Simulation summary

Nb2Ru (P-3m1), (11-20) surface, 9.0 Å film
functional: DFT-r2SCAN
work function: 4.44 eV